Computed values

cadmium(II) selenide (space group P63mc, No. 186), iodine on a selenium site at an I2-type (0001) stacking fault, +1 charge state, referenced to the corresponding bulk site on the energetically favored side of the polar fault
functional: r2SCAN (VASP)
remark: not checked against measurements; uncertain by about 0.01 eV from the potential step across the fault
relative defect energy ΔE at a cubic (k) site 0.4 Å from the fault mid-plane towards the anion-polar face: 0.016 eV
E_seg (cubic stacking, 3.1 Å from the fault midplane toward the cation face): 0.045 eV
segregation energy E_seg (negative if favourable) in locally hexagonal stacking, 4.0 Å from the fault centre on the anion-face side: 0.003 eV
segregation energy E_seg (negative if favourable) in locally hexagonal stacking, 11.1 Å from the fault centre on the anion-face side: 0.000 eV